With r²SCAN+D3(BJ), we obtain for cyclododecasulfur (sulfur) (1.5 GPa) a direction-averaged hole mass mh (harmonic mean) of 0.964 m_e.
With TASK, we obtain for Y2OS2 (No. 129) (lattice fixed to that of Bi2OS2) (remark: doubtful) a direction-averaged hole mass mh (harmonic mean) of 1.215 m_e.
With AK13, we obtain for Mn2Cd2SSe3 (No. 1) (+2.4% uniaxial deformation along [001], cell otherwise fixed) a direction-averaged hole mass mh (harmonic mean) of 1.026 m_e and a maximum local spin moment of 4.515 μ_B.
With TASK, we obtain for tin disulfide (No. 166) (4 GPa) a direction-averaged hole mass mh (harmonic mean) of 0.576 m_e.
Calculations on ecandrewsite (zinc metatitanate) (under uniaxial strain of +0.5% in the [0001] direction) with DFT (LDA) yield a direction-averaged hole mass mh (harmonic mean) of 1.407 m_e.
Calculations on CoCdSe2 (No. 115) with hybrid DFT (HSE06) (remark: not the ground state) yield a direction-averaged hole mass mh (harmonic mean) of 0.358 m_e and a maximum local spin moment of 2.671 μ_B.
Calculations on AlSiO3 (No. 162) (biaxially strained by +1.5% in the (0001) plane, cell otherwise fixed) with r²SCAN-L yield a direction-averaged hole mass mh (harmonic mean) of 0.904 m_e, an E_strained − E_unstrained of 6.108 meV/atom and a mean biaxial stress (tension positive) of 6.761 GPa.
With DFT (r2SCAN), we obtain for Mg2SnO4 (C2/m) a direction-averaged hole mass mh (harmonic mean) of 2.535 m_e.
Calculations on HfAlScMgO6 (No. 146) with DFT (PBEsol) yield a direction-averaged hole mass mh (harmonic mean) of 1.505 m_e, an arithmetic mean of the Voigt and Reuss shear moduli of 90.79 GPa, an E_Hill of 234.2 GPa, a C11 of 339.8 GPa and a C12 of 149.8 GPa.
With WC, we obtain for orthorhombic barium titanate (strained +1.8% in shear between [001] and [010]) (remark: doubtful) a direction-averaged hole mass mh (harmonic mean) of 1.221 m_e.
Calculations on SrB2PtO6 (R-3) (-2.4% biaxial strain in the (0001) plane) with mBJ yield a direction-averaged hole mass mh (harmonic mean) of 3.140 m_e.
With HSE06+D3, we obtain for hexaiodobenzene (C6I6) (remark: doubtful) a direction-averaged hole mass mh (harmonic mean) of 2.578 m_e.